Computed values

Calculations on an O atom (bonded to 2 In and 1 Zn at 1.90 to 2.14 Å) in amorphous In-Zn-O with In:Zn = 1:2 (pristine structure from quench run 2) with LAK on r2SCAN geometries (remark: such values missed their lab check; a learned potential made the glass) yield a NQCC C_Q for ¹⁷O of 3.71 MHz. Calculations on an O atom (bonded to 1 Ga and 2 Zn; 3.55 Å from the defect) at an O vacancy (charge +2; the missing O was bonded to 1 In, 1 Ga and 1 Zn; nearest metals In at 2.1 Å, Zn at 2.2 Å, Ga at 2.4 Å, Zn at 2.9 Å and Zn at 3.0 Å) in amorphous InGaZnO4 with r2SCAN (remark: such values missed their lab check; a learned potential made the glass) yield a NQCC C_Q for ¹⁷O of 4.49 MHz and an asymmetry parameter η of the electric field gradient tensor of 0.20.